Relaxed structures from a DFT study of Mo on Al's site near the interface of amorphous Al2O3 on monolayer MoS2

They can include metastable forms and reference structures, such as a clean host or a free molecule. Learned potentials proposed many of the starting structures, and made any amorphous part.

A periodic cell (Al59H8Mo17O94S32, charge +2, net moment 1 μB), relaxed in r2SCAN+rVV10:
210
Lattice="12.6898 0 0 0 10.9897 0 0 0 19.6064" pbc="T T T"
S 3.638 1.807 1.494
S 6.807 1.807 1.495
S 9.972 1.804 1.505
S 2.04 4.551 1.503
S 5.222 4.554 1.489
S 8.388 4.557 1.489
S 11.567 4.559 1.485
S 0.465 7.314 1.477
S 3.647 7.296 1.488
S 6.805 7.305 1.502
S 9.962 7.319 1.493
S 2.065 10.046 1.516
S 5.228 10.045 1.504
S 8.386 10.049 1.51
S 11.527 10.047 1.526
S 0.426 1.808 1.579
Mo 9.977 3.651 3.049
Mo 2.051 6.393 3.043
Mo 11.564 6.403 3.03
Mo 2.057 0.897 3.062
Mo 5.222 0.892 3.055
Mo 8.384 0.893 3.063
Mo 11.543 0.881 3.083
Mo 3.638 3.639 3.053
Mo 6.805 3.639 3.054
Mo 0.456 3.66 3.077
Mo 5.222 6.378 3.056
Mo 8.39 6.383 3.052
Mo 0.447 9.132 3.053
Mo 3.65 9.12 3.057
Mo 6.808 9.133 3.069
Mo 9.966 9.135 3.079
S 0.458 1.811 4.629
S 3.643 1.807 4.605
S 6.799 1.812 4.619
S 9.97 1.825 4.612
S 5.222 4.548 4.614
S 2.057 4.572 4.613
S 8.391 4.554 4.613
S 11.556 4.603 4.581
S 0.46 7.301 4.602
S 3.636 7.292 4.613
S 6.806 7.293 4.62
S 9.98 7.293 4.611
S 2.047 10.033 4.579
S 11.561 10.039 4.634
S 5.22 10.052 4.621
S 8.383 10.056 4.635
H 2.123 10.761 6.563
H 8.461 6.933 6.817
H 8.906 0.67 7.051
O 11.38 3.406 7.157
H 3.235 2.298 7.315
O 2.262 2.658 7.359
O 2.276 10.986 7.498
O 9.295 1.268 7.695
O 4.742 2.115 7.756
O 11.716 6.446 7.801
O 8.625 6.873 7.771
O 10.641 9.083 7.754
O 12.276 0.652 7.854
Al 10.954 1.847 7.946
O 0.824 8.912 7.864
O 6.809 4.575 8.026
O 4.061 4.893 7.988
O 1.223 5.362 7.981
Al 1.254 1.375 8.2
Al 2.496 4.152 8.288
Mo 12.126 4.606 8.267
Al 0.919 7.183 8.307
Al 10.285 7.503 8.292
O 2.813 7.602 8.31
Al 12.074 9.856 8.272
Al 5.41 3.639 8.379
O 4.592 9.938 8.408
Al 2.613 9.432 8.452
Al 5.228 0.676 8.649
O 5.735 7.192 8.577
Al 7.217 6.094 8.663
Al 4.099 6.486 8.749
O 6.885 1.118 9.129
O 0.35 2.904 9.171
Al 8.636 1.522 9.444
Al 5.602 8.79 9.352
O 10.414 2.337 9.541
O 2.074 1.167 9.726
O 2.715 3.87 9.996
O 11.601 4.827 10
O 10.175 7.206 9.996
O 0.337 7.276 9.987
O 12.125 9.88 10.081
O 5.321 3.488 10.181
O 6.96 9.361 10.23
O 2.217 9.692 10.211
O 9.395 0.099 10.307
O 4.764 0.739 10.39
O 7.629 6.186 10.386
O 3.786 6.185 10.487
Al 1.678 2.639 10.602
O 7.956 2.566 10.729
Al 11.631 2.967 10.745
Al 3.107 0.249 10.907
Al 6.173 1.957 10.872
O 4.7 8.589 10.859
Al 0.7 8.795 10.91
Al 11.605 6.559 10.957
Al 11.057 10.947 10.981
Al 4.058 4.483 11.099
Al 8.224 10.097 11.171
O 12.164 1.268 11.347
Al 8.937 7.118 11.407
Al 3.493 7.562 11.619
O 0.495 3.282 11.783
Al 5.625 9.88 11.832
Al 6.835 5.587 11.853
O 9.176 8.811 11.909
O 6.987 0.135 12.031
O 2.489 1.681 12.06
O 10.498 3.506 12.059
O 1.828 7.956 12.135
Al 8.785 3.09 12.157
O 10.259 6.243 12.217
O 12.056 8.264 12.247
O 12.623 5.694 12.268
O 3.92 10.418 12.348
O 5.291 4.979 12.36
O 5.805 2.263 12.647
O 2.896 4.292 12.552
O 10.637 10.641 12.67
Al 0.623 1.599 12.817
O 7.66 4.28 12.754
O 7.746 6.759 12.819
Al 1.022 4.422 13.103
Al 10.917 4.895 13.144
O 8.79 1.707 13.22
Al 0.59 7.112 13.178
Al 10.601 8.94 13.197
O 6.195 8.951 13.234
O 4.053 7.107 13.257
Al 3.173 2.667 13.61
O 1.303 10.984 13.591
Al 7.027 1.195 13.654
Al 10.277 0.969 13.761
Al 6.027 3.774 13.772
Al 3.068 10.745 13.798
Al 3.51 5.527 13.952
O 11.945 1.538 14.069
O 1.427 2.829 14.094
O 1.677 5.831 14.09
Al 8.076 5.67 14.184
Al 4.916 8.295 14.226
O 12.181 4.346 14.325
O 9.599 4.725 14.352
O 4.262 3.846 14.531
O 3.665 1.206 14.595
O 9.451 8.491 14.571
O 12.231 7.128 14.666
Al 7.484 9.078 14.817
O 6.963 10.838 14.834
O 6.839 2.554 14.85
O 6.514 5.204 14.851
O 3.624 9.427 14.86
O 11.676 9.67 14.883
Al 0.237 10.89 15.01
O 9.772 0.387 15.288
Al 12.548 2.787 15.387
O 6.029 8.202 15.56
Al 12.687 5.61 15.72
O 3.776 5.974 15.699
O 8.387 6.476 15.834
Al 9.986 7.129 15.938
Al 12.552 8.32 16.003
Al 9.848 4.309 16.087
O 1.163 9.566 16.062
Al 10.039 9.781 16.116
O 0.498 1.22 16.195
Al 4.071 1.356 16.34
O 10.776 2.792 16.263
Al 4.255 4.373 16.433
O 10.952 5.67 16.408
O 0.62 4.072 16.506
Al 2.88 9.479 16.462
O 8.257 9.557 16.481
Al 6.958 2.686 16.626
Al 9.826 1.371 16.75
O 3.279 2.868 16.741
Al 7.002 5.423 16.655
O 0.978 6.92 16.683
Al 7.061 10.948 16.69
O 8.275 4.057 16.83
O 10.924 8.324 16.823
O 5.707 1.233 16.871
Al 2.701 6.595 16.987
O 5.818 4.013 17.068
O 3.006 0.127 17.159
O 8.128 1.385 17.189
Al 5.561 8.031 17.249
O 3.632 8.124 17.316
O 10.563 10.959 17.545
Al 1.365 0.72 17.628
Al 1.95 3.693 17.56
O 6.247 6.574 17.744
O 5.962 9.734 17.749
O 2.933 5.094 17.865
H 11.356 10.808 18.1
H 5.426 10.191 18.408
O 1.5 2.281 18.536
O 0.346 10.707 18.581
H 0.629 9.999 19.162
H 0.949 2.278 19.347

A periodic cell (Al59H8Mo17O94S32, charge +3), relaxed in r2SCAN+rVV10:
210
Lattice="12.6898 0 0 0 10.9897 0 0 0 19.6064" pbc="T T T"
S 3.935 1.598 1.539
S 2.345 4.345 1.547
S 5.53 4.342 1.544
S 0.756 7.105 1.533
S 3.949 7.086 1.529
S 2.348 9.839 1.548
S 5.531 9.839 1.549
S 0.73 1.591 1.634
S 7.114 1.598 1.56
S 10.273 1.597 1.577
S 8.695 4.343 1.559
S 11.864 4.351 1.553
S 7.111 7.091 1.556
S 10.263 7.107 1.557
S 8.69 9.845 1.569
S 11.823 9.836 1.592
Mo 2.358 0.682 3.11
Mo 5.519 0.682 3.106
Mo 8.686 0.682 3.132
Mo 11.846 0.671 3.146
Mo 3.938 3.431 3.101
Mo 7.107 3.43 3.119
Mo 10.281 3.44 3.125
Mo 0.767 3.45 3.127
Mo 2.352 6.189 3.087
Mo 5.521 6.169 3.106
Mo 8.693 6.172 3.116
Mo 11.865 6.195 3.097
Mo 0.749 8.923 3.108
Mo 3.947 8.912 3.093
Mo 7.107 8.925 3.117
Mo 10.263 8.923 3.141
S 11.881 4.388 4.646
S 2.357 9.816 4.629
S 0.763 1.602 4.679
S 3.938 1.598 4.651
S 7.091 1.599 4.68
S 10.28 1.61 4.688
S 5.514 4.341 4.668
S 8.691 4.347 4.683
S 2.363 4.376 4.653
S 0.767 7.096 4.659
S 3.935 7.089 4.655
S 7.102 7.088 4.669
S 10.275 7.087 4.675
S 5.514 9.839 4.665
S 8.676 9.839 4.695
S 11.865 9.827 4.693
H 2.251 10.853 6.496
H 8.228 7.172 6.837
H 8.678 1.014 6.965
H 3.311 2.392 7.246
O 2.32 2.717 7.26
O 11.151 3.486 7.267
O 2.278 0.07 7.446
O 9.184 1.348 7.71
O 4.741 2.178 7.71
O 11.246 6.25 7.723
O 10.66 9.112 7.719
O 12.253 0.728 7.814
O 8.452 7.062 7.778
O 0.841 8.968 7.847
Al 10.868 1.842 7.926
O 1.082 5.515 7.948
O 6.714 4.662 8.005
O 3.928 4.941 7.97
Al 1.26 1.47 8.07
Al 12.079 9.915 8.231
Al 5.315 3.723 8.349
Al 2.325 4.187 8.264
Mo 11.982 4.713 8.251
Al 10.106 7.618 8.29
O 2.859 7.7 8.338
Al 1.099 7.306 8.382
Al 2.641 9.55 8.429
O 4.547 10.003 8.403
Al 5.167 0.745 8.629
O 5.671 7.252 8.584
Al 7.133 6.162 8.668
Al 4.076 6.505 8.751
O 0.479 3.149 8.879
O 6.81 1.136 9.152
Al 5.541 8.845 9.358
Al 8.546 1.53 9.453
O 10.424 2.256 9.575
O 1.94 1.242 9.671
O 11.433 4.784 9.924
O 0.231 7.35 9.916
O 2.662 3.939 9.97
O 10.089 7.281 9.99
O 12.07 9.957 10.044
O 5.265 3.577 10.16
O 6.904 9.374 10.242
O 2.159 9.775 10.174
O 9.3 0.105 10.29
O 4.642 0.865 10.341
O 7.552 6.226 10.389
O 3.713 6.242 10.482
Al 1.617 2.715 10.558
O 7.893 2.615 10.713
Al 6.082 2.027 10.848
Al 11.474 2.968 10.841
Al 10.972 0.013 10.944
Al 3.016 0.338 10.877
O 4.622 8.654 10.857
Al 0.641 8.888 10.87
Al 11.508 6.771 11.025
Al 3.981 4.536 11.085
Al 8.138 10.135 11.194
O 12.101 1.308 11.349
Al 8.819 7.177 11.424
Al 3.424 7.618 11.61
O 0.387 3.37 11.671
Al 6.733 5.633 11.848
O 9.095 8.855 11.931
Al 5.538 9.913 11.862
O 6.889 0.169 12.035
O 2.376 1.741 12.016
O 10.367 3.573 12.079
O 1.742 8.021 12.082
Al 8.658 3.135 12.175
O 12.538 5.772 12.2
O 10.162 6.32 12.216
O 11.96 8.314 12.184
O 3.841 10.505 12.321
O 5.185 5.04 12.365
O 2.801 4.328 12.517
O 5.721 2.319 12.625
O 10.545 10.702 12.637
Al 0.552 1.628 12.799
O 7.546 4.331 12.754
O 7.636 6.809 12.818
Al 0.921 4.482 13.042
Al 10.795 4.972 13.148
O 8.689 1.746 13.22
Al 0.532 7.16 13.151
O 3.954 7.167 13.248
Al 10.522 9.014 13.222
O 6.097 8.986 13.255
O 1.223 0.04 13.567
Al 3.074 2.728 13.588
Al 6.92 1.241 13.655
Al 10.182 1.01 13.753
Al 5.924 3.826 13.772
Al 2.991 10.796 13.781
Al 3.426 5.574 13.928
O 11.85 1.592 14.035
O 1.313 2.885 14.028
O 1.594 5.882 14.028
Al 7.956 5.738 14.197
Al 4.817 8.33 14.248
O 12.083 4.412 14.275
O 9.481 4.795 14.347
O 4.156 3.899 14.513
O 3.564 1.27 14.572
O 12.151 7.181 14.615
O 9.346 8.549 14.581
O 6.734 2.605 14.842
Al 7.38 9.129 14.835
O 3.529 9.48 14.847
O 11.591 9.706 14.812
O 6.861 10.889 14.838
O 6.399 5.261 14.851
Al 0.149 10.93 14.986
O 9.689 0.428 15.281
Al 12.437 2.838 15.355
O 5.929 8.254 15.58
Al 12.578 5.664 15.692
O 3.669 6.032 15.676
O 8.267 6.54 15.843
Al 9.864 7.193 15.946
Al 12.458 8.365 15.966
O 1.061 9.614 16.026
Al 9.736 4.368 16.079
Al 9.926 9.835 16.129
O 0.397 1.271 16.164
O 10.669 2.85 16.227
Al 3.967 1.42 16.325
Al 4.141 4.434 16.43
O 10.847 5.734 16.377
O 0.515 4.124 16.457
Al 2.775 9.54 16.451
O 8.152 9.614 16.494
Al 6.851 2.742 16.62
O 0.872 6.967 16.644
Al 6.952 0.018 16.696
Al 9.729 1.428 16.739
O 3.162 2.928 16.716
Al 6.883 5.479 16.666
O 8.165 4.117 16.823
O 10.838 8.386 16.796
O 5.602 1.294 16.862
Al 2.594 6.654 16.966
O 2.897 0.192 17.131
O 5.705 4.066 17.059
O 8.031 1.442 17.172
Al 5.449 8.089 17.268
O 3.519 8.182 17.306
O 10.477 0.027 17.534
Al 1.832 3.755 17.536
Al 1.258 0.786 17.611
O 5.848 9.798 17.748
O 2.819 5.152 17.841
O 6.125 6.625 17.755
H 11.253 10.857 18.108
H 5.327 10.256 18.418
O 1.362 2.352 18.508
O 0.284 10.735 18.563
H 0.578 10.07 19.186
H 0.957 2.313 19.397

A periodic cell (Al59H8Mo17O94S32, charge +3), relaxed in r2SCAN+rVV10:
210
Lattice="12.6898 0 0 0 10.9897 0 0 0 19.6064" pbc="T T T"
S 3.688 1.849 1.552
S 6.866 1.847 1.563
S 10.023 1.849 1.586
S 2.078 4.589 1.579
S 5.274 4.593 1.555
S 8.445 4.596 1.569
S 11.615 4.599 1.588
S 0.503 7.342 1.561
S 3.692 7.327 1.552
S 6.86 7.341 1.574
S 10.02 7.349 1.581
S 2.106 10.079 1.571
S 5.283 10.084 1.561
S 8.443 10.088 1.584
S 11.572 10.079 1.602
S 0.472 1.859 1.652
Mo 2.106 0.934 3.118
Mo 5.273 0.932 3.111
Mo 8.436 0.932 3.138
Mo 3.686 3.679 3.116
Mo 6.856 3.678 3.122
Mo 10.024 3.69 3.14
Mo 2.1 6.429 3.118
Mo 5.271 6.416 3.122
Mo 8.44 6.421 3.133
Mo 11.612 6.437 3.132
Mo 0.495 9.166 3.123
Mo 3.7 9.157 3.11
Mo 6.858 9.173 3.135
Mo 11.597 0.917 3.152
Mo 0.506 3.695 3.172
Mo 10.015 9.17 3.157
S 2.104 10.071 4.629
S 0.515 1.832 4.697
S 3.691 1.844 4.66
S 6.844 1.85 4.685
S 10.029 1.859 4.69
S 2.117 4.609 4.689
S 5.269 4.585 4.677
S 8.429 4.593 4.693
S 11.601 4.63 4.698
S 0.52 7.343 4.683
S 3.689 7.335 4.677
S 6.851 7.337 4.688
S 10.022 7.335 4.698
S 5.265 10.094 4.677
S 8.428 10.093 4.708
S 11.614 10.075 4.709
H 2.437 10.759 6.524
H 8.201 7.495 6.908
H 9.018 0.77 7.032
O 2.123 2.674 7.332
H 3.867 2.144 7.375
O 12.008 3.253 7.373
O 2.497 10.924 7.49
O 9.403 1.348 7.7
O 4.798 2.058 7.716
O 11.659 6.709 7.672
O 8.509 7.104 7.739
O 12.434 0.655 7.929
O 6.794 4.551 7.905
O 4 4.847 7.907
O 9.878 4.79 7.887
O 1.03 5.392 7.866
O 0.847 8.927 7.881
O 10.607 9.256 7.917
Al 11.108 1.839 7.95
Al 1.467 1.28 8.075
Al 2.31 4.202 8.095
Mo 11.551 4.858 8.123
Al 0.876 7.141 8.233
O 2.805 7.551 8.244
Al 5.383 3.699 8.324
Al 10.176 7.649 8.281
Al 12.134 9.892 8.344
Al 2.658 9.338 8.393
O 4.671 9.863 8.403
Al 7.224 6.067 8.544
O 5.704 7.103 8.491
Al 5.264 0.564 8.669
Al 4.073 6.436 8.671
O 6.885 1.131 9.118
Al 5.752 8.708 9.245
Al 8.704 1.549 9.419
O 10.57 2.35 9.542
O 7.338 9.178 9.592
O 1.935 1.308 9.762
O 2.585 3.961 9.821
O 11.748 4.737 9.927
O 10.16 7.054 9.944
O 0.337 7.275 9.944
O 5.356 3.513 10.124
O 2.281 9.668 10.135
O 12.198 9.932 10.157
O 9.428 0.128 10.296
O 4.64 0.822 10.325
O 7.57 6.066 10.304
O 3.836 6.216 10.456
O 8 2.562 10.702
Al 6.21 1.894 10.826
Al 8.171 10.009 10.835
Al 3.035 0.18 10.854
Al 2.045 2.694 10.891
Al 11.547 2.991 10.894
Al 4.033 4.457 10.944
Al 11.636 6.621 10.95
O 4.971 8.581 10.855
Al 0.739 8.771 10.869
Al 11.016 10.871 11.069
Al 8.828 7.042 11.274
O 11.921 1.291 11.555
Al 3.61 7.629 11.578
O 0.513 3.239 11.661
O 9.052 8.751 11.7
O 6.928 10.983 11.738
Al 6.717 5.526 11.774
Al 5.575 9.859 11.988
O 2.286 1.27 12.143
O 3.093 3.539 12.141
O 10.403 3.699 12.054
O 1.903 7.982 12.061
Al 8.749 3.083 12.179
O 12.096 8.177 12.162
O 12.501 5.649 12.281
O 10.223 6.52 12.347
O 3.881 10.301 12.336
O 5.129 5.012 12.383
O 5.915 2.162 12.622
O 7.54 4.239 12.71
O 7.64 6.713 12.707
O 10.627 10.385 12.74
Al 0.547 1.426 12.869
Al 10.399 8.593 12.941
Al 0.867 4.329 13.08
Al 0.722 7.044 13.084
O 8.836 1.627 13.169
Al 10.854 5.042 13.179
O 4.151 7.241 13.244
O 6.247 8.982 13.337
O 1.982 5.646 13.529
Al 7.1 1.204 13.695
Al 3.136 2.598 13.655
Al 10.287 0.781 13.775
Al 5.998 3.712 13.75
Al 2.978 10.733 13.758
O 1.202 10.853 13.751
Al 3.779 5.598 13.873
O 1.37 2.799 14.029
Al 7.959 5.717 14.144
O 11.895 1.496 14.151
O 12.141 4.38 14.347
O 9.488 4.765 14.312
Al 4.918 8.386 14.317
O 4.204 3.843 14.456
O 9.419 8.364 14.487
O 3.647 1.164 14.588
O 12.51 7.105 14.652
O 6.861 2.562 14.848
O 6.395 5.212 14.794
Al 7.523 9.072 14.839
O 7.025 10.846 14.839
O 3.597 9.475 14.899
O 11.66 9.722 15.192
Al 0.247 10.863 15.214
O 9.732 0.395 15.346
Al 12.462 2.77 15.428
O 3.705 5.991 15.641
O 6.029 8.266 15.641
Al 12.565 5.617 15.843
O 8.237 6.486 15.815
Al 9.743 4.323 16.043
Al 9.806 7.191 15.982
Al 12.539 8.305 16.06
O 1.174 9.53 16.234
Al 10.117 9.831 16.236
O 0.508 1.27 16.288
Al 4.04 1.341 16.346
O 10.712 2.838 16.273
O 10.823 5.715 16.34
Al 4.165 4.378 16.404
O 0.554 4.071 16.523
Al 2.895 9.501 16.526
O 8.31 9.525 16.482
Al 6.906 2.671 16.634
Al 6.901 5.409 16.638
O 3.205 2.855 16.666
Al 7.071 10.929 16.712
O 5.688 1.21 16.831
Al 9.785 1.406 16.782
O 8.192 4.067 16.81
O 0.928 6.857 16.79
O 10.862 8.255 16.878
O 5.734 3.989 17.007
Al 2.681 6.602 16.994
O 3.001 0.149 17.219
O 8.088 1.392 17.221
Al 5.551 8.038 17.319
O 3.633 8.115 17.339
O 10.538 0.041 17.639
Al 1.913 3.687 17.552
Al 1.376 0.755 17.729
O 2.94 5.068 17.808
O 6.164 6.533 17.753
O 6.008 9.731 17.817
H 11.346 10.926 18.188
O 1.531 2.326 18.603
H 5.586 10.161 18.572
O 0.314 10.8 18.689
H 0.534 9.993 19.155
H 1.027 2.334 19.448

A periodic cell (Al59H8Mo17O94S32, charge +2, net moment 1 μB), relaxed in r2SCAN+rVV10:
210
Lattice="12.6898 0 0 0 10.9897 0 0 0 19.6064" pbc="T T T"
S 3.674 1.881 1.53
S 6.845 1.883 1.529
S 10.01 1.88 1.539
S 2.08 4.63 1.535
S 5.263 4.631 1.522
S 8.43 4.632 1.525
S 11.608 4.636 1.522
S 0.505 7.396 1.518
S 3.684 7.377 1.526
S 6.844 7.382 1.538
S 10.003 7.395 1.531
S 5.265 10.122 1.541
S 8.426 10.124 1.547
S 0.462 1.882 1.622
S 2.1 10.123 1.556
S 11.564 10.119 1.573
Mo 2.093 0.972 3.103
Mo 5.261 0.97 3.089
Mo 8.422 0.97 3.097
Mo 11.576 0.957 3.122
Mo 0.498 3.736 3.111
Mo 3.679 3.715 3.084
Mo 6.845 3.715 3.087
Mo 10.018 3.724 3.085
Mo 2.091 6.47 3.08
Mo 5.261 6.454 3.09
Mo 8.43 6.458 3.087
Mo 11.605 6.479 3.067
Mo 0.489 9.211 3.098
Mo 3.686 9.2 3.097
Mo 6.847 9.21 3.105
Mo 10.002 9.209 3.12
S 3.683 1.886 4.639
S 10 1.9 4.649
S 2.101 4.646 4.645
S 5.262 4.623 4.646
S 8.431 4.627 4.648
S 11.603 4.678 4.616
S 0.501 7.375 4.641
S 3.677 7.368 4.649
S 10.019 7.367 4.649
S 2.089 10.113 4.631
S 0.488 1.889 4.666
S 6.838 1.889 4.654
S 6.844 7.369 4.654
S 5.26 10.132 4.657
S 8.42 10.134 4.672
S 11.596 10.116 4.677
H 2.136 10.945 6.662
H 8.457 6.879 6.767
H 9.18 0.452 7.233
O 11.093 3.54 7.15
H 3.138 2.289 7.323
O 2.183 2.659 7.36
O 2.248 0.073 7.621
O 9.384 1.25 7.733
O 8.602 6.839 7.725
O 4.703 2.118 7.754
O 11.666 6.535 7.766
O 0.788 8.94 7.842
O 10.575 9.131 7.808
O 12.253 0.646 7.875
O 6.769 4.567 7.938
O 4.019 4.911 7.922
O 1.126 5.38 7.851
Al 11.034 1.954 8.078
Al 2.42 4.207 8.17
Mo 12.001 4.663 8.2
Al 0.848 7.194 8.235
Al 1.174 1.455 8.331
Al 5.371 3.651 8.321
Al 10.216 7.533 8.279
O 2.764 7.603 8.264
Al 12.039 9.887 8.272
Al 2.588 9.433 8.4
O 4.578 9.936 8.384
O 5.688 7.171 8.487
Al 5.18 0.678 8.643
Al 7.167 6.085 8.586
Al 4.061 6.502 8.69
O 0.038 2.855 8.981
O 6.845 1.112 9.149
Al 5.697 8.797 9.226
Al 8.645 1.539 9.437
O 10.309 2.417 9.614
O 7.288 9.188 9.659
O 2.009 1.323 9.866
O 2.615 3.991 9.869
O 0.331 7.266 9.942
O 11.608 4.869 9.976
O 10.122 7.123 9.972
O 12.13 9.891 10.095
O 5.338 3.539 10.152
O 2.228 9.694 10.163
O 9.4 0.106 10.31
O 7.547 6.095 10.33
O 4.665 0.788 10.383
O 3.831 6.248 10.47
O 7.921 2.55 10.734
Al 11.629 2.979 10.726
Al 6.171 1.919 10.831
O 4.915 8.629 10.832
Al 3.043 0.195 10.892
Al 2.042 2.74 10.938
Al 11.6 6.58 10.929
Al 0.698 8.778 10.862
Al 8.156 10.011 10.887
Al 4.051 4.498 10.981
Al 11.008 10.876 11.036
Al 8.827 7.056 11.304
O 11.982 1.266 11.454
Al 3.579 7.669 11.581
O 0.514 3.222 11.742
O 6.942 0.007 11.832
Al 6.733 5.524 11.802
O 9.035 8.758 11.765
O 10.471 3.632 12.033
Al 5.553 9.887 11.971
Al 8.792 3.077 12.136
O 1.872 7.986 12.061
O 2.372 1.343 12.228
O 3.039 3.662 12.202
O 12.072 8.185 12.165
O 12.53 5.652 12.279
O 10.222 6.456 12.323
O 5.145 5.025 12.411
O 3.854 10.281 12.361
O 5.857 2.173 12.635
O 7.571 4.23 12.716
O 7.649 6.71 12.741
O 10.646 10.419 12.723
Al 0.538 1.475 12.831
Al 10.421 8.639 12.956
Al 0.903 4.345 13.11
Al 10.877 4.986 13.141
Al 0.699 7.054 13.087
O 8.833 1.636 13.154
O 4.127 7.242 13.236
O 6.223 8.976 13.31
Al 7.091 1.177 13.64
O 1.961 5.689 13.615
Al 10.284 0.814 13.749
Al 3.14 2.588 13.652
O 1.193 10.866 13.715
Al 6.01 3.695 13.759
Al 2.967 10.751 13.774
Al 3.768 5.595 13.877
O 11.9 1.512 14.118
O 1.383 2.814 14.086
Al 7.992 5.674 14.141
O 9.525 4.736 14.31
Al 4.903 8.388 14.298
O 12.157 4.389 14.356
O 4.213 3.838 14.473
O 9.448 8.38 14.5
O 3.649 1.161 14.62
O 12.483 7.115 14.655
O 6.869 2.529 14.836
O 6.429 5.182 14.806
Al 7.51 9.063 14.813
O 7.021 10.835 14.822
O 3.588 9.474 14.903
O 11.67 9.715 15.159
Al 0.235 10.877 15.173
O 9.744 0.389 15.317
Al 12.503 2.78 15.405
O 3.75 5.994 15.648
O 6.025 8.249 15.615
Al 12.58 5.618 15.828
O 8.268 6.47 15.804
Al 9.774 4.307 16.038
Al 9.838 7.173 15.967
Al 12.546 8.313 16.046
O 1.171 9.55 16.237
Al 10.11 9.81 16.185
O 0.509 1.263 16.268
O 10.739 2.822 16.267
Al 4.055 1.335 16.362
Al 4.193 4.368 16.396
O 10.844 5.702 16.356
O 0.571 4.078 16.53
Al 2.894 9.498 16.528
O 8.306 9.518 16.462
Al 6.927 2.659 16.617
Al 6.93 5.397 16.631
O 3.233 2.85 16.693
Al 7.082 10.923 16.689
O 5.704 1.2 16.842
Al 9.803 1.392 16.757
O 8.219 4.052 16.804
O 0.952 6.867 16.768
O 10.876 8.256 16.866
O 5.76 3.978 17.013
Al 2.7 6.597 16.98
O 3.01 0.141 17.233
O 8.108 1.378 17.204
Al 5.562 8.027 17.296
O 3.642 8.114 17.338
O 10.545 0.017 17.606
Al 1.93 3.687 17.55
Al 1.373 0.742 17.704
O 6.194 6.532 17.742
O 2.953 5.071 17.806
O 6.016 9.719 17.797
H 11.352 10.906 18.154
H 5.568 10.161 18.53
O 1.525 2.314 18.582
O 0.321 10.808 18.701
H 0.512 9.943 19.066
H 1.005 2.321 19.418
